ordered EuI<sub>1.5</sub>Br<sub>0.5</sub> (P2<sub>1</sub>/m) by r2SCAN+rVV10 => density 6.14 g/cm³, energy above competing phases 9 meV/atom, cohesive energy 3.75 eV/atom
GeI (P-3m1) by r2SCAN+rVV10 => calculated band gap 0.0 eV